First-principles data

When a neutral calcium-site vacancy (V_Ca) in CaFeOS (#186) (32-atom cell, from the pure elements) is calculated with GGA-PBEsol (remark: not the ground state), the ΔEf is 5.11 eV. When a neutral germanium-site vacancy (V_Ge) (site 1 of 2) in HfZrGe2O8 (#82) (24-atom cell, from the pure elements) is calculated with GGA-PBE, the ΔEf is 10.42 eV. When a neutral Se vacancy (site 5 of 5) in Cd6Se5Te (P1) (24-atom cell, from the pure elements) is calculated with r²SCAN, the ΔEf is 3.12 eV. When a neutral F interstitial in AgCrSe2 (R3m) (under +1% of biaxial strain in the (0001) plane, 28-atom cell, from the pure elements) is calculated with DFT-LDA (remark: doubtful: it includes the strain energy of another functional's geometry), the ΔEf is -2.28 eV. When a neutral antimony-site vacancy (V_Sb) in GaAl2AsSb2 (#8) (30-atom cell, from the pure elements) is calculated with PBE+D3 (remark: doubtful: it includes the strain energy of another functional's geometry), the ΔEf is 3.17 eV. When neutral antisite arsenic on the antimony sublattice (As_Sb) (site 2 of 2) in Al3As2Sb (#156) (36-atom cell, from the pure elements) is calculated with r²SCAN (remark: doubtful: it includes the strain energy of another functional's geometry), the ΔEf is -0.82 eV. When a neutral lithium-site vacancy (V_Li) (12-fold site) in Li15Si4 (#220) (38-atom cell, Li-rich) is calculated with GGA-PBE (remark: doubtful: it includes the strain energy of another functional's geometry), the ΔEf is 1.53 eV. When a neutral Se vacancy (site 1 of 5) in Pt3SSe5 (P3m1) (36-atom cell, from the pure elements) is calculated with optB88-vdW (remark: doubtful: it includes the strain energy of another functional's geometry), the ΔEf is 1.63 eV. When a neutral hydrogen interstitial (H_i) in Ge3Si3N8 (#174) (28-atom cell, from the pure elements) is calculated with RPBE (remark: doubtful: it includes the strain energy of another functional's geometry), the ΔEf is 3.12 eV. When a neutral gallium-site vacancy (V_Ga) (site 2 of 2) in InGaAs2 (#160) (32-atom cell, from the pure elements) is calculated with RPBE (remark: doubtful: it includes the strain energy of another functional's geometry), the ΔEf is 2.75 eV. When a neutral magnesium-site vacancy (V_Mg) in MgB2Si2 (#14) (30-atom cell, from the pure elements) is calculated with GGA-PBEsol, the ΔEf is 2.35 eV. We ran GGA-PBEsol on a neutral O interstitial in 4H-SiC (P63mc) (under -0.75% of biaxial strain in the (0001) plane, 32-atom cell, C-rich) (remark: doubtful: it includes the strain energy of another functional's geometry) and found that its ΔEf is 0.84 eV. When a neutral N vacancy (site 1 of 8) in SiGe5N8 (Pm) (28-atom cell, from the pure elements) is calculated with GGA-PBE, the ΔEf is 3.11 eV. When neutral antisite magnesium on the silicon sublattice (Mg_Si) (site 2 of 2) in Mg4SnSi3N8 (#5) (32-atom cell, from the pure elements) is calculated with GGA-PBE, the ΔEf is 4.92 eV. We ran r²SCAN on a neutral C vacancy in Ti3CN2 (C2/m) (30-atom cell, from the pure elements) (remark: doubtful: it includes the strain energy of another functional's geometry) and found that its ΔEf is 1.22 eV. We ran r2SCAN+D4 on neutral antisite indium on the antimony sublattice (In_Sb) (site 3 of 4) in Al2InGa3Sb6 (#8) (36-atom cell, from the pure elements) (remark: doubtful: it includes the strain energy of another functional's geometry) and found that its ΔEf is 1.81 eV.